| formula | case | method | remark | shortest edge of the pseudocubic cell [Å] | middle edge of the pseudocubic cell [Å] | longest edge of the pseudocubic cell [Å] |
|---|---|---|---|---|---|---|
| polar orthorhombic ZrO₂ (space group Pca2_1) with 6.25% of the cations replaced by Al and 6.25% by Ta | on a (001) polar-phase template at +2% epitaxial strain, in its own energetically favored orientation, one Zr₂₈Al₂Ta₂O₆₄ quasirandom configuration | r2SCAN+rVV10 | not checked against measurements | 4.973 | 5.120 | 5.378 |
| La,H-codoped monoclinic Hf₀.₅Zr₀.₅O₂ (P21/c) with La on 3.12% of cation sites and H on 1.56% of anion sites | 0 GPa, Zr₁₆Hf₁₅LaO₆₃H quasirandom supercell, single configuration | DFT (PBEsol) | not checked against measurements | 5.131 | 5.205 | 5.293 |
| antipolar o-HfO₂ (Pbca) with 12.5% of cation sites occupied by Y and 6.25% by W | 0 GPa, Hf₂₆Y₄W₂O₆₄ quasirandom supercell, single configuration | DFT (r2SCAN) | not checked against measurements | 5.041 | 5.093 | 5.255 |
| N-doped tetragonal (P42/nmc) Hf₀.₅Zr₀.₅O₂ with N on 3.12% of anion sites and charge-compensating O vacancies on 1.56% of O sites | on a (111) polar-phase template at -2% epitaxial strain, in its own energetically favored orientation, one Hf₁₆Zr₁₆O₆₁N₂ quasirandom configuration | r2SCAN+rVV10 | not checked against measurements | 5.068 | 5.079 | 5.149 |
| polar orthorhombic (Pca21) Hf₀.₅Zr₀.₅O₂ with Mg on 6.25% of the cation sites and compensating vacancies on 3.12% of the O sites | on a (001) polar-phase template at +2% epitaxial strain, in its own energetically favored orientation, one Hf₁₅Zr₁₅Mg₂O₆₂ quasirandom configuration | DFT (r2SCAN) | not checked against measurements | 5.002 | 5.157 | 5.341 |
| polar orthorhombic (Pca21) Hf0.5Zr0.5O2 with Ca on 6.25% of the cation sites and compensating vacancies on 3.12% of the O sites | clamped to the polar phase's (001) plane at -2% biaxial strain, in its own lowest orientation, one quasi-random Hf15Zr15Ca2O62 cell | DFT (PBEsol) | not checked against measurements | 4.939 | 5.144 | 5.277 |
| orthorhombic Hf₀.₅Zr₀.₅O₂ (space group Pbca, antipolar) | on a (011) polar-phase template at +2% epitaxial strain, in its own energetically favored orientation, one Hf₁₆Zr₁₆O₆₄ quasirandom configuration | DFT (PBEsol) | not checked against measurements | 5.010 | 5.077 | 5.347 |
| polar orthorhombic (Pca21) Hf0.5Zr0.5O2 with Ti on 12.5% of the cation sites | clamped to the polar phase's (001) plane at 0% biaxial strain, in its own lowest orientation, one quasi-random Hf14Zr14Ti4O64 cell | DFT-LDA | not checked against measurements | 4.953 | 4.983 | 5.171 |
| Ca/Ta co-substituted Hf₀.₅Zr₀.₅O₂ (monoclinic, P21/c) with cation fractions of 3.12% and 6.25%, respectively | 0 GPa, Zr₁₅Hf₁₄Ta₂CaO₆₄ quasirandom supercell, single configuration | hybrid DFT (HSE06) | not checked against measurements | 5.136 | 5.186 | 5.311 |
| Y-Nb co-doped Pbcn HfO₂ (6.25 cat.% Y, 6.25 cat.% Nb) | on a (001) polar-phase template at 0% epitaxial strain, in its own energetically favored orientation, one Hf₂₈Y₂Nb₂O₆₄ quasirandom configuration | DFT (PBEsol) | not checked against measurements | 5.029 | 5.236 | 5.626 |
| antipolar orthorhombic (Pbca) HfO2 with N on 1.56% of the anion sites and H on 1.56% of the anion sites | Hf₃₂O₆₂NH supercell, zero stress | DFT-LDA | not checked against measurements | 4.949 | 5.009 | 5.174 |
| tetragonal (P42/nmc) Hf0.25Zr0.75O2 with Si on 3.12% of the cation sites | stress-free, one quasi-random Zr24Hf7SiO64 cell | DFT (PBEsol) | not checked against measurements | 5.056 | 5.057 | 5.167 |
| Ca/W co-substituted HfO₂ (monoclinic, P21/c) with cation fractions of 3.12% and 3.12%, respectively | 0 GPa, Hf₃₀CaWO₆₄ quasirandom supercell, single configuration | DFT (PBEsol) | not checked against measurements | 5.102 | 5.180 | 5.269 |
| monoclinic (P21/c) HfO2 with La on 3.12% of the cation sites and V on 3.12% of the cation sites | stress-free, one quasi-random Hf30LaVO64 cell | hybrid DFT (HSE06) | not checked against measurements | 5.143 | 5.166 | 5.343 |
| vacancy-compensated Mg-doped HfO₂ in the antipolar Pbca structure, 6.25% Mg on cation sites, 3.12% V_O on O sites | on a (001) polar-phase template at -2% epitaxial strain, in its own energetically favored orientation, one Hf₃₀Mg₂O₆₂ quasirandom configuration | DFT-LDA | not checked against measurements | 4.882 | 5.052 | 5.167 |
| polar orthorhombic (Pca21) HfO₂ with In on 6.25% of the cation sites and compensating vacancies on 1.56% of the O sites | on a (001) polar-phase template at -2% epitaxial strain, in its own energetically favored orientation, one Hf₃₀In₂O₆₃ quasirandom configuration | DFT (PBEsol) | not checked against measurements | 4.927 | 5.126 | 5.253 |
| antipolar orthorhombic (Pbca) ZrO2 with Sc on 3.12% of the cation sites and V on 3.12% of the cation sites | stress-free, one quasi-random Zr30ScVO64 cell | r2SCAN+rVV10 | not checked against measurements | 5.018 | 5.074 | 5.248 |
| orthorhombic HfO₂ (space group Pbca, antipolar) | ε_xx = ε_yy = +3% referred to the polar phase's (101) plane, this phase's own lowest-energy orientation | r2SCAN+rVV10 | not checked against measurements | 5.087 | 5.135 | 5.169 |
| Pbcn-HfO₂ containing 12.5 at.% Gd (cation basis) and 6.25 at.% F (anion basis) | 0 GPa, Hf₂₈Gd₄O₆₀F₄ quasirandom supercell, single configuration | DFT (r2SCAN) | not checked against measurements | 4.997 | 5.243 | 5.685 |
| La/V co-substituted ZrO₂ (monoclinic, P21/c) with cation fractions of 9.38% and 9.38%, respectively | 0 GPa, Zr₂₆La₃V₃O₆₄ quasirandom supercell, single configuration | DFT-LDA | not checked against measurements | 5.101 | 5.178 | 5.305 |
| Hf₀.₅Zr₀.₅O₂ in the tetragonal P42/nmc phase with 3.12% magnesium and 6.25% tantalum substitution on the cation sublattice | 0 GPa, Zr₁₅Hf₁₄Ta₂MgO₆₄ quasirandom supercell, single configuration | r2SCAN+rVV10 | not checked against measurements; the tetragonal cell is distorted, and is tetragonal only on average; the atoms moved further after the cell was relaxed, which leaves some stress | 5.056 | 5.059 | 5.194 |
| Hf₀.₅Zr₀.₅O₂ in the tetragonal P42/nmc phase with 6.25% lanthanum and 6.25% tantalum substitution on the cation sublattice | on a (001) polar-phase template at +2% epitaxial strain, in its own energetically favored orientation, one Hf₁₄Zr₁₄La₂Ta₂O₆₄ quasirandom configuration | DFT-LDA | not checked against measurements; the tetragonal cell is distorted, and is tetragonal only on average | 5.110 | 5.135 | 5.320 |
| antipolar o-HfO₂ (Pbca) with 6.25% of cation sites occupied by La and 6.25% by V | 0 GPa, Hf₂₈La₂V₂O₆₄ quasirandom supercell, single configuration | r2SCAN+rVV10 | not checked against measurements | 5.017 | 5.074 | 5.231 |
| polar orthorhombic (Pca21) HfO₂ with Nd on 6.25% of the cation sites and compensating vacancies on 1.56% of the O sites | on a (001) polar-phase template at -2% epitaxial strain, in its own energetically favored orientation, one Hf₃₀Nd₂O₆₃ quasirandom configuration | DFT-LDA | not checked against measurements | 4.900 | 5.102 | 5.227 |